{"formula": "rhombohedral CoPt₂Sn₄ intermetallic", "sg": "R3̄m, No. 166", "xc": "DFT (r2SCAN)", "zz component of the Pt electric-field-gradient tensor in its principal axis system [×10²¹ V/m²]": -7.89, "Pt quadrupolar asymmetry parameter η_Q": 0.15}
{"formula": "TiFe2Ir", "sg": "P4/mmm", "xc": "DFT (r2SCAN)", "zz component of the Ir electric-field-gradient tensor in its principal axis system [×10²¹ V/m²]": -17.8, "Ir quadrupolar asymmetry parameter η_Q": 0.00, "Ir NQCC (absolute value) [MHz]": 351, "highest nuclear quadrupole resonance frequency of iridium [MHz]": 176}
{"formula": "hexagonal CrIr₃ intermetallic", "sg": "P6₃/mmc, No. 194", "xc": "DFT (r2SCAN)", "zz component of the Ir electric-field-gradient tensor in its principal axis system [×10²¹ V/m²]": 4.77, "Ir quadrupolar asymmetry parameter η_Q": 0.93}
{"formula": "tetragonal NiRh₄Ir₄ intermetallic", "sg": "I4/mmm, No. 139", "xc": "DFT (r2SCAN)", "zz component of the Ir electric-field-gradient tensor in its principal axis system [×10²¹ V/m²]": -5.15, "Ir quadrupolar asymmetry parameter η_Q": 0.70, "Ir NQCC (absolute value) [MHz]": 102, "highest nuclear quadrupole resonance frequency of iridium [MHz]": 54.8}
{"formula": "monoclinic BaPtAu₁₁ intermetallic", "sg": "C2/m, No. 12", "xc": "DFT (r2SCAN)", "zz component of the Pt electric-field-gradient tensor in its principal axis system [×10²¹ V/m²]": 13.4, "Pt quadrupolar asymmetry parameter η_Q": 0.69}
{"formula": "orthorhombic scandium gold carbide Sc₄AuC₂", "sg": "Cmcm, No. 63", "xc": "DFT (r2SCAN)", "zz component of the Au electric-field-gradient tensor in its principal axis system [×10²¹ V/m²]": -9.02, "Au quadrupolar asymmetry parameter η_Q": 0.83, "Au NQCC (absolute value) [MHz]": 119, "highest nuclear quadrupole resonance frequency of gold [MHz]": 66.2}
{"formula": "Y6IrCu5", "sg": "Cmmm", "xc": "DFT (r2SCAN)", "zz component of the Ir electric-field-gradient tensor in its principal axis system [×10²¹ V/m²]": -2.35, "Ir quadrupolar asymmetry parameter η_Q": 0.27, "Ir NQCC (absolute value) [MHz]": 46.4, "highest nuclear quadrupole resonance frequency of iridium [MHz]": 23.4}
{"formula": "tetragonal MgZrIr₂ intermetallic", "sg": "P4/mmm, No. 123", "xc": "DFT (r2SCAN)", "zz component of the Ir electric-field-gradient tensor in its principal axis system [×10²¹ V/m²]": -14.9, "Ir quadrupolar asymmetry parameter η_Q": 0.00, "Ir NQCC (absolute value) [MHz]": 295, "highest nuclear quadrupole resonance frequency of iridium [MHz]": 147}
{"formula": "trigonal BaLaAu₂Sn₂ intermetallic", "sg": "P3̄m1, No. 164", "xc": "DFT (r2SCAN)", "zz component of the Au electric-field-gradient tensor in its principal axis system [×10²¹ V/m²]": 33.0, "Au quadrupolar asymmetry parameter η_Q": 0.00, "Au NQCC (absolute value) [MHz]": 436, "highest nuclear quadrupole resonance frequency of gold [MHz]": 218}
{"formula": "γ-Ir₂Zn₁₁", "xc": "DFT (r2SCAN)", "zz component of the Ir electric-field-gradient tensor in its principal axis system [×10²¹ V/m²]": -4.40, "Ir quadrupolar asymmetry parameter η_Q": 0.00, "Ir NQCC (absolute value) [MHz]": 86.9, "highest nuclear quadrupole resonance frequency of iridium [MHz]": 43.4}
{"formula": "CaLaAuTe3", "sg": "C2/m", "xc": "r²SCAN+rVV10", "zz component of the Au electric-field-gradient tensor in its principal axis system [×10²¹ V/m²]": 9.45, "Au quadrupolar asymmetry parameter η_Q": 0.89, "Au NQCC (absolute value) [MHz]": 125, "highest nuclear quadrupole resonance frequency of gold [MHz]": 70.2}
{"formula": "hexagonal Zr₃NiIrAuZn₃", "sg": "P6̄, No. 174", "xc": "DFT (r2SCAN)", "zz component of the Ir electric-field-gradient tensor in its principal axis system [×10²¹ V/m²]": 39.6, "Ir quadrupolar asymmetry parameter η_Q": 0.00, "Ir NQCC (absolute value) [MHz]": 781, "highest nuclear quadrupole resonance frequency of iridium [MHz]": 391}